1. Cd₅HgSe₆ (space group #157), point defect Au_Cd (site 2 of 2), 1 of 15 replaced: GGA-PBEsol (remark: doubtful) net μ_spin per cell 0.264 μB, maximum local spin moment 0.051 μB
2. Ag₂ZnSiO₄ (space group #82), (100) surface plane, 9.9-Å-thick slab: MACE-MPA-0+D3(BJ) (machine-learned potential) surface formation energy 0.96 J m-2
3. V₆CrRu (space group #123): WC density of states within about 0.4 eV of the Fermi energy 1.053 states/eV per atom
4. LiZrRhSn (space group #216), point defect Ni_Rh, 1 of 8 replaced: HSE (remark: doubtful: it includes the strain energy of another functional's geometry) substitutional energy 2.23 eV